First-principles data

crystal & space group & case & method & remark & result \\
\hline
orthorhombic W$_3$Mo$_3$PtAg & Pmmm, #47 & - & EAM (force field) & - & shear modulus (Hill average) 42.84 GPa; Young's modulus (Hill average) 118.1 GPa; Poisson's ratio (Hill average) 0.379; longitudinal speed of sound in a polycrystal 3.982 km/s; transverse speed of sound in a polycrystal 1.759 km/s; elastic Debye temperature 229.3 K \\
SnPtSe4 & P3m1 & - & DFT (PBEsol) & doubtful: it includes the strain energy of another functional's geometry & formation energy -0.32 eV per atom \\
tetragonal Fe$_5$Co$_4$Pt$_2$Ni$_3$ & P4mm, #99 & +1.5% uniaxial deformation along [001] & DFT (PBE) & - & density of states within about 0.4 eV of the Fermi level 1.004 states/eV per atom; spin polarisation near the Fermi level -58.39 %; largest spin moment on one atom 2.825 μB; energy relative to the unstrained cell 0.779 meV/atom; uniaxial stress, positive in tension 1.210 GPa \\
hexagonal TaMo$_2$N$_3$ & P$\bar{6}$m2, #187 & - & PET-OMat-S (machine-learned potential) & - & volume 10.3 Å³ per atom \\
orthorhombic RhCu$_3$ & Cmme, #67 & - & DFT (PBEsol) & - & density of states within about 0.2 eV of the Fermi level 0.718 states/eV per atom \\
tetragonal NaYSi$_2$O$_6$ & P4/mmm, #123 & pressurized to 4 GPa & DFT (PBEsol) & - & bulk modulus 255 GPa \\
Mg5Zn2O7 & C2/m & +3% biaxial strain in the (100) plane, other dimensions held & MACE-MPA-0+D3(BJ) (machine-learned potential) & - & energy relative to the unstrained cell 19.93 meV/atom; mean in-plane stress, positive in tension 10.46 GPa \\
trigonal Mg$_2$CdZnO$_4$ & P3m1, #156 & - & RPBE & - & mean electron effective mass 0.26 electron masses \\